DFT results

Calculations on LaB2C (space group R-3m) with DFT (r2SCAN) yield an unscreened intraband plasma energy of 3.63 eV, a lowest bare plasma energy over all polarisations of 2.69 eV, a ħω of the lowest plasmon of 15.65 eV, a total solar absorptance of an opaque surface of 57 %, a luminous transmittance of a 10 nm thick film of 38 % and a bandwidth of hyperbolic dispersion of 0.00 eV. With DFT (r2SCAN), we obtain for strontium scandium hafnium oxide (Sr2ScHfO6) (space group C2/m) a calculated energy gap of 0.00 eV. Calculations on RbAg2PSe3S (space group Cm) with r2SCAN+rVV10 yield an average Bader volume of Rb of 25.1 Å³, an average Bader volume of Ag of 23.0 Å³, an average Bader volume of P of 13.8 Å³, an average Bader volume of Se of 29.6 Å³ and an average Bader volume of S of 26.1 Å³. With DFT (r2SCAN), we obtain for Nb3MoMn8 intermetallic (space group P1) a logarithmic volume derivative of the magnetic moment of 1.66 and a B of 118 GPa. Calculations on La3Ag2Ga4 intermetallic (space group C2/m) with DFT (r2SCAN) yield an elastic modulus c44 of 38.3 GPa, an elastic modulus c55 of 29.3 GPa, an elastic modulus c66 of 45.4 GPa, an elastic modulus c15 of -14.2 GPa, an elastic modulus c25 of 0.8 GPa and an elastic modulus c35 of -16.9 GPa. Calculations on rubidium potassium telluride (RbKTe5) (space group Cm) with r2SCAN+rVV10 yield a Te–Te nearest-neighbor distance of 2.81 Å, a first-neighbor distance r(K–Te) of 3.62 Å and a first-neighbor distance r(Rb–Te) of 3.64 Å. Calculations on CsNbBr3Cl3 (space group R3m) with r2SCAN+rVV10 yield a mean Bader effective charge Q_B of Cs of 0.87 e, a mean Bader effective charge Q_B of Nb of 2.33 e, a mean Bader effective charge Q_B of Br of -0.50 e and a mean Bader effective charge Q_B of Cl of -0.56 e. With r2SCAN shifted to the HSE06 gap, we obtain for lithium technetium fluoride (Li2TcF6) (space group P42/mnm) a refractive index in the long-wavelength limit of 1.57, an electronic dielectric constant of 2.47, a real refractive index (589 nm) of 1.59, a zero-frequency electronic birefringence Δn(0) of 0.039, a birefringence at 589 nm of 0.042 and a reciprocal dispersive power of 56.